DFT results

Calculations on bcc Na(110) on hexagonal Ni3N(10-11) with r2SCAN+rVV10 yield a work of separation of 1.60 J/m2, a closest atomic contact across the interface of 2.40 angstrom and a contact potential of -1.47 eV. Calculations on tetragonal BaNb7O9(001) on α-Ta(100) with r2SCAN+rVV10 yield a work of separation of 2.28 J/m2, a closest atomic contact across the interface of 2.16 angstrom and a contact potential of -0.951 eV.